With r2SCAN+rVV10//rev-vdW-DF2, we obtain for the reaction H2O* + F* → HF* + OH* on Al/Cu-terminated η2-CuAl(001) (axes b < c < a) (remark: the same calculation in rev-vdW-DF2 missed its lab check; a lower minimum lies just before the saddle) an activation energy relative to the separately adsorbed reactants of 1.17 eV.

With r2SCAN+rVV10//rev-vdW-DF2, we obtain for the reaction Rh(MeCp)(chd)* + H* → Rh(chd)* + MeCpH* on Rh(100) (MeCpH: 1-methylcyclopentadiene, chd: 1,3-cyclohexadiene) (remark: the same calculation in rev-vdW-DF2 missed its lab check; an adsorbed state has a lower form, perhaps behind a barrier; the path may rise further; only an estimate, as no saddle converged) an activation energy relative to the separately adsorbed reactants of 0.22 eV.

Calculations on the reaction Ru(cymene)(chd)* + O* → Ru(cymene)* + cyclo[CH(O)CH2CH2CHCHCH]* on Ru(10-15) (chd: 1,3-cyclohexadiene, cymene: p-cymene) with r2SCAN+rVV10//rev-vdW-DF2 (remark: the same calculation in rev-vdW-DF2 missed its lab check; an adsorbate's ring lies on the surface, and has nearly left its metal; the barrier may be far too high, as the path may not begin at the reactant's lowest pose; only an estimate, as no saddle converged) yield an activation energy relative to the separately adsorbed reactants of 1.77 eV.

With r2SCAN+rVV10//rev-vdW-DF2, we obtain for the reaction MoCl4* + SiH3* → MoCl3* + SiH3Cl* on Mo/Si-terminated tetragonal MoSi2(110) (remark: the same calculation in rev-vdW-DF2 missed its lab check) an activation energy relative to the separately adsorbed reactants of 0.82 eV.

Calculations on the reaction CH3* + O* → CH2* + OH* on Ir(100) with RPBE//rev-vdW-DF2 (remark: a lower minimum lies just before the saddle) yield an activation energy relative to the separately adsorbed reactants of 0.87 eV.

With rev-vdW-DF2, we obtain for the ALD surface step RuF* + H* → Ru* + HF* on the Al/Ru-terminated RuAl(110) slab (remark: this method missed its lab check; the saddle is only one stage's, and another may be higher; DFT didn't follow the whole path) an activation energy relative to the separately adsorbed reactants of 1.67 eV.

Calculations on the step Al(CH3)2* + ZrI4* → Al(CH3)2I* + ZrI3* on ZrAl3(110) (D0_23 structure, Al-terminated) with optB88-vdW//rev-vdW-DF2 (remark: the same calculation in rev-vdW-DF2 missed its lab check; close to its periodic image, so may depend on the cell's size; only an estimate, as no saddle converged) yield an activation energy relative to the separately adsorbed reactants of 0.55 eV.

With rev-vdW-DF2, we obtain for the reaction Mo(N(CH3)2)4* + H* → Mo(N(CH3)2)3* + HN(CH3)2* on Mo(321) precovered with 10.8 H per nm² (A = 1.67 nm²) (remark: this method missed its lab check on clean surfaces' barriers; only an estimate, as no saddle converged) an activation energy relative to the separately adsorbed reactants of 1.02 eV.

With optB88-vdW//rev-vdW-DF2, we obtain for the reaction Ti(N(CH3)2)2Cl2* + H* → Ti(N(CH3)2)Cl2* + HN(CH3)2* on Si-terminated C49-TiSi2(021) (axes a < c < b) (remark: the same calculation in rev-vdW-DF2 missed its lab check) an activation energy relative to the separately adsorbed reactants of 1.81 eV.